Q: What does GGA-PBEsol give for ZrSc2Pt3Pd3In3 [Imm2]?
A: The transverse speed of sound in a polycrystal is 1.825 km/s and the elastic Debye temperature is 237.5 K.

Q: What does HSE06 hybrid DFT give for ordered InP0.25As0.25Sb0.5 [Amm2, #38]?
A: The transverse speed of sound in a polycrystal is 2.235 km/s and the elastic Debye temperature is 236.2 K.

Q: What does GGA-PBEsol give for Hg2As3P [Pc]?
A: The transverse speed of sound in a polycrystal is 1.823 km/s and the elastic Debye temperature is 205.1 K.

Task: estimate the GGA-PBEsol result for ordered Na0.75Li0.25Br [Pm-3m, #221].
Answer: transverse speed of sound in a polycrystal 1.994 km/s and elastic Debye temperature 226.5 K

Task: estimate the GGA-PBEsol result for Ti2Co3Al [P4/mmm, #123].
Answer: transverse speed of sound in a polycrystal 3.451 km/s and elastic Debye temperature 497.4 K

Task: estimate the B3LYP result for AlInGa4P4Sb2 [C2, #5].
Answer: transverse speed of sound in a polycrystal 3.091 km/s and elastic Debye temperature 348.9 K

Task: estimate the GGA-PBEsol result for Gd2Cu2GeSn [P-6m2].
Answer: transverse speed of sound in a polycrystal 2.438 km/s and elastic Debye temperature 295.4 K

Task: estimate the MACE-MPA-0 (machine-learned potential) result for ordered Sr0.5Ca0.5NiAgSi2 [C222, #21].
Answer: transverse speed of sound in a polycrystal 2.851 km/s and elastic Debye temperature 361.1 K

Task: estimate the PET-OMat-S (machine-learned potential) result for CsKFeGeTe4 [I222, #23].
Answer: transverse speed of sound in a polycrystal 1.181 km/s and elastic Debye temperature 118.1 K

Task: estimate the PET-MAD-S 1.6 (machine-learned potential) result for ordered W2Al0.25Ga0.75 [Immm, #71].
Answer: transverse speed of sound in a polycrystal 2.642 km/s and elastic Debye temperature 352.3 K

Q: What does GGA-PBEsol give for Na4GaCl5 [C2/m, #12]?
A: The transverse speed of sound in a polycrystal is 2.311 km/s and the elastic Debye temperature is 270.0 K.

Q: What does GGA-PBEsol give for Nb2Mn3Si [R-3m]?
A: The transverse speed of sound in a polycrystal is 3.624 km/s and the elastic Debye temperature is 513.0 K.

Task: estimate the MACE-MPA-0 (machine-learned potential) result for Zr3CuAu2Ga3Sn3 [P-1, #2].
Answer: transverse speed of sound in a polycrystal 2.045 km/s and elastic Debye temperature 254.9 K

Task: estimate the MACE-MPA-0 (machine-learned potential) result for ordered K1.5Rb0.5PdH2 [Amm2, #38].
Answer: transverse speed of sound in a polycrystal 1.604 km/s and elastic Debye temperature 190.5 K

Q: What does HSE06 hybrid DFT give for HfTaRh2 [P-1, #2]?
A: The transverse speed of sound in a polycrystal is 1.890 km/s and the elastic Debye temperature is 248.7 K.

Task: estimate the rVV10+SOC result for ZnThN2 [Pmmn, #59].
Answer: transverse speed of sound in a polycrystal 2.255 km/s and elastic Debye temperature 298.5 K

Task: estimate the MACE-MPA-0 (machine-learned potential) result for Ba2SrO3 [Cmcm, #63].
Answer: transverse speed of sound in a polycrystal 2.346 km/s and elastic Debye temperature 285.8 K

Q: What does GGA-PBEsol give for Hf2VC [P6_3/mmc, #194]?
A: The transverse speed of sound in a polycrystal is 2.156 km/s and the elastic Debye temperature is 289.2 K.

Task: estimate the MACE-MPA-0 (machine-learned potential) result for BiSb5WO12 [P1, #1].
Answer: transverse speed of sound in a polycrystal 1.435 km/s and elastic Debye temperature 183.5 K

Q: What does PET-OMAD-S (machine-learned potential) give for SnPb [P4/mmm, #123]?
A: The transverse speed of sound in a polycrystal is 0.979 km/s and the elastic Debye temperature is 108.6 K.

Q: What does Stillinger-Weber (force field) give for ordered Cd0.25Zn0.75Se0.5S0.25Te0.25 [Cm, #8]?
A: The transverse speed of sound in a polycrystal is 2.490 km/s and the elastic Debye temperature is 284.8 K.

Q: What does GGA-PBEsol give for Sn2Si2CGe3 [Amm2, #38]?
A: The transverse speed of sound in a polycrystal is 2.845 km/s and the elastic Debye temperature is 338.0 K.

Task: estimate the GGA-PBEsol result for ordered Zn0.25Cd0.75P2 [P1, #1].
Answer: transverse speed of sound in a polycrystal 2.810 km/s and elastic Debye temperature 333.6 K

Task: estimate the GGA-PBEsol result for KRb2Sc3Te6 [Cm].
Answer: transverse speed of sound in a polycrystal 1.985 km/s and elastic Debye temperature 205.8 K

Task: estimate the r2SCAN meta-GGA result for Pb2HfTiO6 [Imm2].
Answer: transverse speed of sound in a polycrystal 2.478 km/s and elastic Debye temperature 340.9 K

Q: What does PET-OMat-S (machine-learned potential) give for Ba3Rh6ZnCd2 [C2/m, #12]?
A: The transverse speed of sound in a polycrystal is 1.710 km/s and the elastic Debye temperature is 193.3 K.

Task: estimate the GGA-PBEsol result for Ca2Sb2O7 (calcium pyroantimonate) [P-1, #2].
Answer: transverse speed of sound in a polycrystal 2.630 km/s and elastic Debye temperature 357.4 K

Task: estimate the GGA-PBEsol result for In5GaP6 [P-4m2, #115].
Answer: transverse speed of sound in a polycrystal 2.712 km/s and elastic Debye temperature 310.1 K

Task: estimate the GGA-PBEsol result for KYIn2I2Cl4 [P1, #1].
Answer: transverse speed of sound in a polycrystal 1.022 km/s and elastic Debye temperature 103.7 K

Task: estimate the GGA-PBEsol result for Al2Ga3N3O3 [Pmm2, #25].
Answer: transverse speed of sound in a polycrystal 3.349 km/s and elastic Debye temperature 488.3 K

Q: What does GGA-PBEsol give for ScIn2N3 [Cmc21]?
A: The transverse speed of sound in a polycrystal is 2.904 km/s and the elastic Debye temperature is 393.9 K.

Q: What does SevenNet-l3i5 (machine-learned potential) give for Al5NAsP2Sb [Cm, #8]?
A: The transverse speed of sound in a polycrystal is 3.138 km/s and the elastic Debye temperature is 383.9 K.